Calculated properties

1. ordered Cd0.8Zn0.2Se0.2Te0.8 (I-4m2, #119), biaxially strained by -1.5% in the (001) plane: DFT-PBEsol volume 31 Å³/atom
2. Zr4In2BO (P-3m1): DFT-r2SCAN volume 19 Å³/atom
3. BaCu (P6_3/mmc, #194): vdW-DF3-opt2 volume 34 Å³/atom
4. NaLiSrSiO4 (I-4, #82): DFT-PBEsol volume 12 Å³/atom